Computed values

rev-vdW-DF2 gives H2 adsorbed on Rh(111) precovered with 7.9 H per nm² (1.01 nm² cell) a nearest surface Rh distance from adsorbate H of 1.69 Å and an intra-adsorbate H–H bond length of 0.92 Å.